First-principles data

With HSE, we obtain for a vacancy on an outer site of N in free-standing monolayer WSi2N4 (remark: such values missed their lab check) a (+/0) defect level above the top of the valence band of 0.31 eV, a (+/0) defect level below the bottom of the conduction band of 2.32 eV, a (+1/0) charge transition level relative to the vacuum level of -5.17 eV, a (0/−) defect level above the top of the valence band of 1.30 eV, a (0/−) defect level below the bottom of the conduction band of 1.34 eV and a (0/-1) charge transition level relative to the vacuum level of -4.18 eV.